First-principles data

(001) tetragonal PtCu surface [I4_1/amd], 20.9 Å thick; r²SCAN+SOC; average DOS within approximately ±0.2 eV of the Fermi level 0.838 states/eV per atom
(001) cubic plutonium dodecaboride surface [Fm-3m], 7.4 Å thick; PBEsol; average DOS within approximately ±0.2 eV of the Fermi level 0.457 states/eV per atom; spin polarization near EF 12.17 %; maximum spin magnetic moment on a single atom 4.232 μ_B
SrLa7 [Immm], (100) surface, 7.4 Å film; HSE06 (remark: doubtful); average DOS within approximately ±0.2 eV of the Fermi level 1.109 states/eV per atom
(110) cubic MgScRhPd surface [F-43m], 6.7 Å thick; r2SCAN; average DOS within approximately ±0.2 eV of the Fermi level 0.468 states/eV per atom
AuCrTe2 [R-3m], (11-20) surface, 5.9 Å film; AM05; average DOS within approximately ±0.2 eV of the Fermi level 0.345 states/eV per atom; spin polarization near EF 82.15 %; maximum spin magnetic moment on a single atom 3.505 μ_B
MgTi4Rh5 [P4/mmm], (110) surface, 4.4 Å film; HSE06; average DOS within approximately ±0.2 eV of the Fermi level 0.525 states/eV per atom
(10-10) hexagonal Pd3Ni3Ge2Si surface [P-62m], 16.1 Å thick; r2SCAN; average DOS within approximately ±0.2 eV of the Fermi level 0.332 states/eV per atom
HfPdZn2 [F-43m], (110) surface, 6.7 Å film; PBEsol; average DOS within approximately ±0.2 eV of the Fermi level 0.692 states/eV per atom
Pd7Ni5, slab model of the (100) surface, approximately 11 Å thick, with Cu on the outermost Ni sites; HSE06 (remark: doubtful: the cells may be in different spin or electronic states, so their differences needn't come from the stated change); average DOS within approximately ±0.2 eV of the Fermi level 0.327 states/eV per atom; spin polarization near EF -30.27 %; maximum spin magnetic moment on a single atom 1.431 μ_B
(010) orthorhombic Hf3P surface [Cmcm], 10.2 Å thick; PBEsol; average DOS within approximately ±0.2 eV of the Fermi level 0.966 states/eV per atom
tetragonal Co2AlSi [P4/mmm]; SCAN+rVV10; average DOS within approximately ±0.2 eV of the Fermi level 0.407 states/eV per atom; average vF 4.094 10⁵ m/s
tetragonal Mg3Au2Zn [P4/mmm]; r2SCAN; average DOS within approximately ±0.2 eV of the Fermi level 0.262 states/eV per atom
TaGeSb, slab model of the (100) surface, slab thickness of about 7 Å, indexed in the ordered cell, Ta atoms nearest the surface replaced with Nb; PBEsol; average DOS within approximately ±0.2 eV of the Fermi level 0.807 states/eV per atom
L12 Ni3Ge [Pm-3m], (311) surface, 4.3 Å film; BEEF-vdW; average DOS within approximately ±0.2 eV of the Fermi level 1.021 states/eV per atom
(110) cubic V2WFe surface [Fm-3m], 4.2 Å thick; PBEsol; average DOS within approximately ±0.2 eV of the Fermi level 1.329 states/eV per atom
(11-20) rhombohedral Sc4Au2CuGa surface [R-3m], 4.7 Å thick; r2SCAN; average DOS within approximately ±0.2 eV of the Fermi level 0.798 states/eV per atom